DFT results

La₆SnSb₂Te₃ in C2/m / r2SCAN+rVV10 / K0 57 GPa
V5Ru2 in C2/m / r²SCAN / interband contribution to ε2 at 0.5 eV 73 / interband contribution to ε2 at 0.75 eV 53 / interband contribution to ε2 at 1 eV 44 / interband contribution to ε2 at 1.25 eV 40 / interband contribution to ε2 at 1.5 eV 37 / interband contribution to ε2 at 2 eV 34
ErNi₂B₂ in C2/c / r²SCAN / Bader partial charge averaged over Er sites 1.69 e / Bader partial charge averaged over Ni sites -0.32 e / Bader partial charge averaged over B sites -0.53 e
Li₃ScIn₂O₆ in C2/m / HSE06 / calculated smallest direct band-gap energy Eg,dir 4.90 eV / calculated band gap including spin-orbit coupling 4.63 eV
Sc2CrNpO8 in Cmmm / r²SCAN / energy offset ΔE to the next same-spin valence band 0.28 eV
La2Rh4Ga3Al in P-4m2 / r²SCAN / wavelength at the reflectance minimum 640 nm / reflectivity at the dip wavelength 51 %
MnFePt₄Ga₂ in P4/mmm / r²SCAN / average volume per atom 14.4 Å³/atom
BaAuGa₃ in I4mm / r²SCAN / interband contribution to ε2 at 0.5 eV 50 / interband contribution to ε2 at 0.75 eV 20 / interband contribution to ε2 at 1 eV 21 / interband contribution to ε2 at 1.25 eV 31 / interband contribution to ε2 at 1.5 eV 37 / interband contribution to ε2 at 2 eV 13